Zr4PdAg (Cmmm) by HSE06 -> volume 21 Å³ per atom
K2CdSnS4 (I-42m), +1.5% biaxial strain in the (110) plane, other dimensions held by TASK -> theoretical smallest direct gap 3.555 eV
Sr3PbO4 (Amm2), +4.5% biaxial strain in the (100) plane, other dimensions held by r2SCAN+rVV10+SOC -> energy relative to the unstrained cell 37.99 meV/atom, mean in-plane stress, positive in tension 6.775 GPa
SrMgNH (R3m) by r²SCAN -> mean electron mass 0.52 electron masses
TiSn2S6 (P-31m) by HSE06+D3(BJ) -> volume 21 Å³ per atom
Na2InI3 (Immm) by AM05 -> volume 37 Å³ per atom
CaTaNbO6 (Cm) by PBEsol (remark: without LO-TO splitting) -> top optical phonon 847 cm⁻¹
BeMn3Te4 (P3m1) by r²SCAN (remark: not the ground state) -> energy of formation -0.5 eV per atom